| crystal | space group | method | result |
|---|---|---|---|
| YRh2IrGa4 | R-3m | r2SCAN | mean net atomic charge of Y from Bader analysis 1.68 e; mean net atomic charge of Rh from Bader analysis -0.87 e; mean net atomic charge of Ir from Bader analysis -1.02 e; mean net atomic charge of Ga from Bader analysis 0.27 e |
| In2Te3 | C2/m | r²SCAN+rVV10 | Te 5p-band center vs. VBM (occupied states) -2.22 eV |